First-principles data

intermetallic TiCoRuSn [F-43m, no. 216] by r2SCAN meta-GGA → 3d orbital population per Ti atom (occupied states) 2.8, barycentre of the filled part of the Ti 3d band referenced to the Fermi energy -2.37 eV, 3d orbital population per Co atom (occupied states) 7.9, barycentre of the filled part of the Co 3d band referenced to the Fermi energy -2.31 eV, 4d orbital population per Ru atom (occupied states) 7.6, barycentre of the filled part of the Ru 4d band referenced to the Fermi energy -2.60 eV
intermetallic Ba5Mg2 [Ibam, no. 72] by r2SCAN meta-GGA → 5p orbital population per Ba atom (occupied states) 6.0, barycentre of the filled part of the Ba 5p band referenced to the Fermi energy -14.66 eV
C6H16Cl2N2Pd [Cc, no. 9] by r2SCAN+rVV10 → 2p orbital population per C atom (occupied states) 3.1, C 2p-band center vs. VBM (occupied states) -5.20 eV, 3p orbital population per Cl atom (occupied states) 5.6, Cl 3p-band center vs. VBM (occupied states) -1.68 eV
TiRhPdCu [Pmmm] by r2SCAN meta-GGA → 3d orbital population per Cu atom (occupied states) 9.7, barycentre of the filled part of the Cu 3d band referenced to the Fermi energy -3.25 eV